crystal & system & theory & remark & segregation energy from the tenth atomic layer to the eighth atomic layer (negative if favourable) [eV] \\
\hline
H:InP(001)-2×2 & neutral Si atom on In's site, one H on each dimer, 1.39 nm² cell & HSE06-D3(BJ)//r2SCAN+rVV10 & r2SCAN+rVV10 missed its lab check; its electronic state is in doubt & -0.12 \\